{"formula": "Mn5Rh", "sg": "Cmmm", "xc": "DFT (r2SCAN)", "density of states within about 0.4 eV of the Fermi energy [states/eV per atom]": 0.663, "G_VRH [GPa]": 64.18, "polycrystalline Young's modulus (Hill) [GPa]": 157.8, "largest single-site spin moment (m_max) [μB]": 3.955, "Poisson's ratio from the Hill-averaged bulk and shear moduli": 0.229, "polycrystalline P-wave velocity [km/s]": 4.982}
{"formula": "In2Ga2SSe3", "sg": "Pm", "case": "(001) biaxial strain, ε = -3.6%", "xc": "EV93", "remark": "doubtful", "CBM effective mass [m_0]": 0.30}
{"formula": "Cr3Re4", "sg": "I4/mmm", "xc": "DFT-PBEsol", "density of states within about 0.2 eV of the Fermi energy [states/eV per atom]": 1.097}
{"formula": "C6H5NO3", "sg": "P21/m", "case": "at 1 gigapascals", "xc": "DFT (LDA)", "CBM effective mass [m_0]": 2.20}